Calculated properties

r2SCAN meta-GGA run on NiTi (Pnma), (001) surface plane, 10.1 Å film finished: calculated bandgap = 0.00 eV [experiment: bulk NiTi (phase not stated): band gap = 0 eV (metallic, no gap)]
HSE06+D3 run on Zr3S3Se2Te (Cm), sheet, 2 layers finished: calculated bandgap = 0.58 eV
HISS run on SnGeTe3 (P-31m) finished: calculated bandgap = 0.00 eV
r2SCAN meta-GGA run on CaMn2NP, film with its surfaces parallel to the (100) planes, about 7 Å thick (on the ordered crystal's own axes), with Zn for the outermost Mn finished: calculated bandgap = 0.00 eV
r2SCAN meta-GGA run on Rb2NaRuF6 (Fm-3m) finished: calculated bandgap = 0.00 eV
r2SCAN meta-GGA run on SrAl2S4 (I422) finished: calculated bandgap = 4.34 eV
DFT (PBEsol) run on Sc2TiZn6 (P6/mmm), (10-10) surface plane, 6.4 Å film finished: calculated bandgap = 0.00 eV
HSE06 hybrid DFT run on LiPoO2Br (P21/m), (001) surface plane, 14.3 Å film finished: calculated bandgap = 2.84 eV
r2SCAN+SOC run on BaPdO3 (C2/m) finished: calculated bandgap = 1.82 eV
HSE06 hybrid DFT run on CaAs2 (Pnma), (001) surface plane, 10.4 Å film finished: calculated bandgap = 0.00 eV
HSE06 hybrid DFT run on Sr2Pd4P3 (I-4m2), (100) surface plane, 4.2 Å film finished: calculated bandgap = 0.00 eV
HSE06 hybrid DFT run on ordered Mg0.2Cd0.8Se0.4Te0.6 (Cm) finished: calculated bandgap = 1.60 eV
DFT (PBEsol) run on Nb3AsP2 (Fdd2), (010) surface plane, 3.6 Å film finished: calculated bandgap = 0.00 eV
HSE06 hybrid DFT run on PdIn (P213), (001) surface plane, 5.2 Å film finished: calculated bandgap = 0.00 eV [experiment: bulk PdIn (B2, Pm-3m): band gap = 0 eV (a metal, no gap)]
DFT-LDA run on ordered In0.25Ga0.75Se0.75S0.25 (Pm), two-dimensional (2D) nanosheet, 2 layers finished: calculated bandgap = 1.26 eV
HSE06 hybrid DFT run on Ti5MoCu2 (I4/mmm), (100) surface plane, 6.7 Å film finished: calculated bandgap = 0.00 eV